Simulation summary

We ran LDA on r2SCAN+rVV10 geometries on a freestanding HfO2 membrane with (101) faces and 8 cation layers, derived from the polar oIII polymorph (Pca2_1) (polar axis c, in-plane lattice relaxed, with areas as cut, with 1 × (OH⁻ added on the positive face and H⁺ added on the negative face) per 36 Å² cell) (remark: not checked against measurements; rough, as the bare film leaves this phase) and found that its reaction energy relative to the bare film per pair of charges added to the surfaces, with uptake of H2O (negative if favorable) is -0.351 eV.